First-principles data

At the DFT (PBEsol) level, BiSbGeO5 (Cm) (remark: doubtful) shows a m_e* of 0.53 m_e.
According to SG4, GaIn2Cu3O6 (C2/m, no. 12) has a m_e* of 0.48 m_e.
According to DFT (PBEsol), NaKAuP (Ama2) (remark: doubtful: two programs disagree under PBEsol) has a m_e* of 0.30 m_e.
At the DFT (r2SCAN) level, CaMg3Bi2N6 (P1) shows a m_e* of 0.22 m_e.
According to DFT (PBEsol), YK2O6Br (Fm-3m, no. 225) has a m_e* of 0.55 m_e.
According to r2SCAN+D3(BJ), Ag5H4F (R-3m, no. 166) (remark: doubtful: the gap is so narrow that the bands may be inverted) has a m_e* of 0.07 m_e.
At the DFT (PBEsol) level, AlIrHfCa (F-43m, no. 216) shows a m_e* of 0.85 m_e.
At the hybrid DFT (HSE06) level, Mg5SrP4 (P-3m1, no. 164) shows a m_e* of 0.48 m_e.
According to DFT (r2SCAN), Au3Cs3P2 (R-3m, no. 166) has a m_e* of 0.48 m_e.
According to WC, MgBaNF (P4/nmm, no. 129) has a m_e* of 0.40 m_e.
According to hybrid DFT (HSE06), ZrLiNaF6 (P312, no. 149) (remark: doubtful) has a m_e* of 4.73 m_e.
According to hybrid DFT (HSE06), PtZr2HfS8 (C2/m, no. 12) (remark: doubtful) has a m_e* of 0.43 m_e.